Within GLLB-SC, HgBH5 in C2/c is found to have an electron band mass of 0.40 m0.
Y4Au4SiGe3 in Cm (+1.2% biaxial strain in the (010) plane) was studied in r2SCAN, where its largest Si–ligand distance in the first coordination shell equals 2.524 Å and its out-of-plane strain ε⊥ for the (010) orientation equals -0.969 %.
Within PET-MAD-S 1.6 (machine-learned potential), NbW4Mo5 in P4/mmm (+2% uniaxial strain along [001]) is found to have an atomic volume of 16.2 Å^3/atom.
Within PBEsol, LaGe3 in P63/mmc is found to have an atomic volume of 21.1 Å^3/atom.
Within PET-OMAD-S (machine-learned potential), LuGaSn2 in P4/nmm is found to have a ΔHf of -0.44 eV atom⁻¹.
Hf3TiTa4Si4 in Amm2 (-2% uniaxial strain along [010]) was studied in r2SCAN, where its largest Hf–ligand distance in the first coordination shell equals 2.770 Å and its average lateral strain equals 0.279 %.
Within r2SCAN, TiSTe in Aem2 is found to have a DOS within ~0.2 eV of EF of 0.424 states/eV per atom.
Within PBE0, Mg3S2Te in P-3m1 (-3% uniaxial strain along [11-20], other dimensions held) is found to have a computed energy gap of 1.28 eV.